bilayer of GaSe-type Ga2SeTe (Se-Ga-Ga-Te from the bottom) on ZrSe2 in AbC BaaB stacking, stacking listed bottom to top, anions in uppercase, layers strained to a common in-plane lattice constant by r²SCAN+rVV10 (remark: not checked against measurements) → energy relative to AbC AccA stacking 12.04 meV per unit cell, interlayer distance between facing atomic planes 3.238 angstrom, electrostatic potential step Δφ across the slab (vacuum above minus below) 312.5 mV, interlayer shear phonon frequency with the layers treated as rigid 11.6 cm-1, LB mode frequency (rigid-layer approximation) 26.0 cm-1, bottom-to-top interlayer electron transfer Δn 0.59 ×10¹² cm⁻²
monolayer AlSe (GaSe type) on monolayer ZrS2, antiparallel-stacked, AbC BaaB, stacking listed bottom to top, anions in uppercase, layers strained to a common in-plane lattice constant by optB86b-vdW (remark: not checked against measurements; sensitive to the choice of valence shells) → energy relative to AbC AccA stacking 14.35 meV per unit cell, interlayer distance between facing atomic planes 3.164 angstrom